Computed values

Calculations on CaLa2Te3 (P-3m1, #164) (+3.6% [0001]/[1-100] shear strain) with DFT (r2SCAN) (remark: without LO-TO splitting) yield a top zone-centre optical mode of 185 1/cm.

With SevenNet-l3i5 (machine-learned potential), we obtain for BaCF (C2/m, #12) a mean atomic volume of 22.7 Å³/atom.

With hybrid DFT (HSE06), we obtain for TaCuPtPd (I-4m2) a theoretical E_gap of 0.00 eV.

Calculations on MgSiAsP (I212121, #24) with SOGGA (remark: doubtful: it includes the strain energy of another functional's geometry) yield an E_f of -0.30 eV/atom.